First-principles data

Crystal & Symmetry & Case & Theory & Remark & Formation enthalpy [eV] \\
\hline
Na2PtTe2 & Cmc21 & neutral vacancy on the sodium sublattice (7-fold site), vs. pure elements, 30 atoms/cell & r2SCAN & - & 2.20 \\
Y8Sn5Bi & I-4 & neutral Sn vacancy (site 2 of 2), 28-atom cell, from the pure elements & PET-OMAD-S (machine-learned potential) & - & 3.02 \\
Ti2RuRh & Fm-3m & neutral vacancy on the titanium sublattice, vs. pure elements, 32 atoms/cell & r2SCAN & - & 1.96 \\
Sc2PdGa3 & P63/mmc & neutral interstitial hydrogen, vs. pure elements, 36 atoms/cell & PBEsol & - & 0.21 \\
Ti2N & P-3m1 & neutral vacancy on the titanium sublattice, 27-atom supercell, N-rich conditions & r2SCAN & - & 1.72 \\
Y8ZnTe4Se3 & R-3m & neutral tellurium self-interstitial, vs. pure elements, 32 atoms/cell & LDA & doubtful: it includes the strain energy of another functional's geometry & -0.04 \\
KGeO6I & P312 & neutral vacancy on the oxygen sublattice, vs. pure elements, 27 atoms/cell & vdW-DF-cx & doubtful: it includes the strain energy of another functional's geometry & 0.91 \\
ZrTi3Sb2P2 & P3m1 & neutral Ti-on-Sb antisite (next to 6 Ti), 32-atom cell, from the pure elements & optB88-vdW & doubtful: it includes the strain energy of another functional's geometry & 3.40 \\
K5CoSeO2 & P4/mmm & neutral vacancy on the cobalt sublattice, vs. pure elements, 36 atoms/cell & PBEsol & - & 1.91 \\
Y2Pt3AlSi4 & P-4m2 & neutral vacancy on the platinum sublattice (4-fold site), vs. pure elements, 30 atoms/cell & PBEsol & - & 3.33 \\
Ti4Zn & I4/mmm & neutral vacancy on the titanium sublattice (next to 12 Ti), 25-atom supercell, Ti-rich conditions & HSE06 & doubtful: it includes the strain energy of another functional's geometry & 2.41 \\
BaPdZnAl & R3m & neutral zinc antisite on the aluminum site, vs. pure elements, 32 atoms/cell & PET-OMat-S (machine-learned potential) & - & 0.24 \\
ZrFe & Pm-3m & neutral interstitial hydrogen, 32-atom supercell, Zr-rich conditions & PBEsol & doubtful: the cells may be in different spin or electronic states, so their differences needn't come from the stated change & -0.35 \\
Mg6Pt5Au & P2/m & neutral N interstitial, 24-atom cell, from the pure elements & r2SCAN+rVV10 & doubtful: it includes the strain energy of another functional's geometry & 1.31 \\
Mg2HfPt3 & P-3m1 & neutral platinum antisite on the hafnium site, vs. pure elements, 36 atoms/cell & LDA & doubtful: it includes the strain energy of another functional's geometry & 2.12 \\
Li3Ba2NbN4 & C2/c & neutral vacancy on the barium sublattice, vs. pure elements, 60 atoms/cell & SevenNet-l3i5+D3(BJ) (machine-learned potential) & - & 3.13 \\